Simulation summary

DFT-r2SCAN run on Pd₆B (space group C2/c) finished: shear modulus G = 43 GPa, Young's modulus = 119 GPa
r2SCAN+rVV10 run on Cd4As2IBr (space group I-42m) finished: shear modulus G = 12 GPa, Young's modulus = 31 GPa
DFT-r2SCAN run on TaPt₂ (space group I4/mmm) finished: shear modulus G = 82.4 GPa, Young's modulus = 224 GPa
DFT-r2SCAN run on Zr₄CN₃ (space group Pm-3m) finished: shear modulus G = 171 GPa, Young's modulus = 420 GPa